DFT results

formula  space group  case  observed  theory  remark  result
tetragonal zirconium oxide  No. 137  -  ZrO2 (phase not stated): formation enthalpy = -1101.3 kJ/mol (298 K)  PBEsol  doubtful: it includes the strain energy of another functional's geometry  formation enthalpy -3.52 eV per atom
trigonal Ga₅InP₅As  No. 156  neutral As_In center, 48-atom supercell  -  HSE06  -  computed width of the largest electronic gap close to EF 0.791 eV; computed energy separation between the highest filled and lowest empty states 0.791 eV
orthorhombic hafnium germanate  No. 65  neutral Va_Hf center, biaxially strained by -0.8% in the (010) plane (ordered-cell indices), supercell of 24 atoms  -  PBEsol  doubtful: the moment doesn't fit the electron count, so bands are partly filled on this k-mesh  net spin magnetisation per cell 3.54 μB; largest local spin magnetic moment μ_spin 0.467 μB
orthorhombic dicobalt phosphide  -  (001) surface, 9.8 Å slab  -  PBE  doubtful: it includes the strain energy of another functional's geometry  surface energy γ 1.92 J/m^2